Simulation summary

We ran r²SCAN on K3V(O2)4 (I-42m, tetragonal) and found that its rms displacement along one axis at 0 K (K) is 0.067 Å, its rms displacement along one axis at 0 K (V) is 0.041 Å and its rms displacement along one axis at 0 K (O) is 0.068 Å.

When Fe2V(PO4)3 (C2/c, monoclinic) (at a temperature of 300 K) is calculated with r2SCAN+U, the lattice thermal conductivity within one 100 nm grain (a) is 2.0 W/(m K), the lattice thermal conductivity within one 100 nm grain (b) is 2.1 W/(m K) and the lattice thermal conductivity within one 100 nm grain (c) is 2.0 W/(m K).